Computed values

Calculations on TiCo4Au (F-43m) with DFT (LDA) yield a density of states within about 0.4 eV of the Fermi level of 1.342 states/eV per atom, a spin polarisation near the Fermi level of -58.54 % and a largest spin moment on one atom of 1.256 μB.

Calculations on monoclinic PtAuBi<sub>6</sub> (C2/m, #12) with r2SCAN+SOC yield a density of states within about 0.4 eV of the Fermi level of 0.468 states/eV per atom.

With DFT-HSE06, we obtain for cubic ZrCoNiSn (F-43m, #216) a density of states within about 0.4 eV of the Fermi level of 0.650 states/eV per atom.

Calculations on HfZr3TiN5 (I4mm) with DFT-r2SCAN yield a density of states within about 0.4 eV of the Fermi level of 0.359 states/eV per atom.

With DFT (LDA), we obtain for neutral Vac<sub>La</sub> in tetragonal La<sub>2</sub>Ni<sub>3</sub>P<sub>4</sub> (P-4m2, #115) (36-atom cell) a density of states within about 0.4 eV of the Fermi level of 0.481 states/eV per atom.

Calculations on hexagonal Zr<sub>3</sub>Ti<sub>3</sub>Sn<sub>2</sub>Pb (P-62m, #189) with OFR2 yield a density of states within about 0.4 eV of the Fermi level of 0.751 states/eV per atom.

With DFT-HSE06, we obtain for Au<sub>Co</sub> in cubic HfFeCo<sub>4</sub> (F-43m, #216) (1 in 16) (remark: doubtful: the cells may be in different spin or electronic states, so their differences needn't come from the stated change) a density of states within about 0.4 eV of the Fermi level of 0.359 states/eV per atom, a spin polarisation near the Fermi level of -2.48 % and a net spin moment of the cell of 38.88 μB.

Calculations on a neutral Pt-on-Pd antisite in PtPdIn (C2/m) (36-atom cell) with DFT-PBEsol yield a density of states within about 0.4 eV of the Fermi level of 0.372 states/eV per atom.

Calculations on monoclinic Ca<sub>2</sub>YCu<sub>4</sub>Ge<sub>4</sub> (C2/m, #12) with WC yield a density of states within about 0.4 eV of the Fermi level of 0.413 states/eV per atom.

Calculations on monoclinic La<sub>4</sub>Co<sub>2</sub>Zn<sub>3</sub> (P2/m, #10) with DFT-r2SCAN yield a density of states within about 0.4 eV of the Fermi level of 0.826 states/eV per atom.

With HSEsol, we obtain for neutral Vac<sub>Sc</sub> (next to 1 As, 3 Bi and 2 P) in monoclinic Sc<sub>4</sub>PAsBi<sub>2</sub> (P2/m, #10) (32-atom cell) a density of states within about 0.4 eV of the Fermi level of 0.238 states/eV per atom.

Calculations on As<sub>Ge</sub> (8-fold site) in triclinic Y<sub>4</sub>Ni<sub>2</sub>SnGe<sub>4</sub> (P-1, #2) (1 in 12) with SG4 yield a density of states within about 0.4 eV of the Fermi level of 0.487 states/eV per atom.

With DFT-PBEsol, we obtain for neutral Vac<sub>Ni</sub> (next to 4 Mn, 2 Ni and 6 Pd) in orthorhombic Mn<sub>2</sub>CoPd<sub>2</sub>Ni<sub>3</sub> (Pmm2, #25) (32-atom cell) a density of states within about 0.4 eV of the Fermi level of 1.218 states/eV per atom, a spin polarisation near the Fermi level of 3.41 %, a net spin moment of the cell of 39.74 μB and a largest spin moment on one atom of 3.439 μB.

With DFT-r2SCAN, we obtain for neutral Se<sub>S</sub> (site 3 of 3) in trigonal TiPt<sub>4</sub>S<sub>3</sub>Se<sub>7</sub> (P3m1, #156) (45-atom cell) (remark: doubtful: the average over energy may be far from the value at the Fermi level itself, and can even change the other way) a density of states within about 0.4 eV of the Fermi level of 0.203 states/eV per atom.

With DFT-HSE06, we obtain for Te substituting for Bi in IrAgBi2O8 (P2/m) (1 in 4) a density of states within about 0.4 eV of the Fermi level of 0.275 states/eV per atom.

Calculations on Gd<sub>Ta</sub> (site 1 of 2) in 4Hb-TaS<sub>2</sub> (P6<sub>3</sub>/mmc, #194) (1 in 12) with r2SCAN+D3(BJ) yield a density of states within about 0.4 eV of the Fermi level of 0.423 states/eV per atom, a spin polarisation near the Fermi level of -15.36 %, a net spin moment of the cell of 10.76 μB and a largest spin moment on one atom of 6.992 μB.

Calculations on hexagonal La<sub>2</sub>RhSi<sub>3</sub> (P6/mmm, #191) with GAM yield a density of states within about 0.4 eV of the Fermi level of 0.528 states/eV per atom.

Calculations on tetragonal Fe<sub>8</sub>Zn (I4/mmm, #139) with DFT-r2SCAN yield a density of states within about 0.4 eV of the Fermi level of 0.635 states/eV per atom, a spin polarisation near the Fermi level of -50.76 % and a largest spin moment on one atom of 2.781 μB.

With DFT-HSE06, we obtain for As<sub>Fe</sub> in L12 FePd<sub>3</sub> (Pm-3m, #221) (1 in 8) a density of states within about 0.4 eV of the Fermi level of 0.394 states/eV per atom, a spin polarisation near the Fermi level of -32.73 %, a net spin moment of the cell of 31.74 μB and a largest spin moment on one atom of 3.868 μB.

With DFT-HSE06, we obtain for Ta2W9Mo (I4/mmm) a density of states within about 0.4 eV of the Fermi level of 0.298 states/eV per atom.

With DFT-HSE06, we obtain for hexagonal ordered Ta<sub>0.5</sub>Nb<sub>0.5</sub>C (P-6m2, #187) (remark: doubtful: the k-mesh, or the interpolation on it, may be too coarse) a density of states within about 0.4 eV of the Fermi level of 0.315 states/eV per atom.

Calculations on neutral Vac<sub>Ca</sub> (6-fold site) in tetragonal Ca<sub>3</sub>Pd<sub>2</sub> (P4/mbm, #127) (30-atom cell) with r2SCAN+SOC yield a density of states within about 0.4 eV of the Fermi level of 0.449 states/eV per atom.

With DFT-PBEsol, we obtain for a neutral Ti vacancy in Ti6PdBi (Pm-3) (32-atom cell) a density of states within about 0.4 eV of the Fermi level of 1.227 states/eV per atom.

Calculations on monoclinic Ta<sub>2</sub>ZnBr<sub>6</sub> (C2/m, #12) with rev-vdW-DF2 (remark: doubtful: the average over energy may be far from the value at the Fermi level itself, and can even change the other way) yield a density of states within about 0.4 eV of the Fermi level of 0.400 states/eV per atom.